First-principles data

With HSE06+D3, we obtain for Al5La3O12 garnet a magnetization M of 0.00 μ_B/atom.

With r2SCAN meta-GGA, we obtain for Al8Co2Mn in #65 a magnetization M of 0.27 μ_B/atom.

With r2SCAN meta-GGA, we obtain for AuCu8Ag4P3S16 in #1 a magnetization M of 0.00 μ_B/atom.

Calculations on MgCaSrTeO6 in #7 with r2SCAN meta-GGA yield a magnetization M of 0.00 μ_B/atom.

With r2SCAN meta-GGA, we obtain for RuScSi in #189 a magnetization M of 0.00 μ_B/atom.

Calculations on Bi2W3O10(TeO3)2 in C2/c with r2SCAN meta-GGA yield a magnetization M of 0.00 μ_B/atom.

With r²SCAN+rVV10, we obtain for Ga2Te5 in C2/m a magnetization M of 0.00 μ_B/atom.

Calculations on ZnCo2Y2 in #71 with r2SCAN meta-GGA yield a magnetization M of 0.42 μ_B/atom.

With r²SCAN+rVV10, we obtain for RhBiSe in #198 a magnetization M of 0.00 μ_B/atom.

With HSEsol, we obtain for PbZn7Sr16P16 in #1 a magnetization M of 0.00 μ_B/atom.

Calculations on MnCu4Te4 in #12 with r2SCAN meta-GGA (remark: the magnetic order is undecided) yield a magnetization M of 0.46 μ_B/atom.

Calculations on ordered LiTa0.125Nb0.875O3 in #146 with PBE0 yield a magnetization M of 0.00 μ_B/atom.

Calculations on Bi2Sc3Te in #194 with r2SCAN meta-GGA yield a magnetization M of 0.00 μ_B/atom.

With rev-vdW-DF2, we obtain for Sb2TeSe2 in #160 a magnetization M of 0.00 μ_B/atom.

With r2SCAN meta-GGA, we obtain for AlZr2Si in #38 a magnetization M of 0.00 μ_B/atom.

With r2SCAN meta-GGA, we obtain for CeIr2B in P6222 (remark: the magnetic order is undecided) a magnetization M of 0.10 μ_B/atom.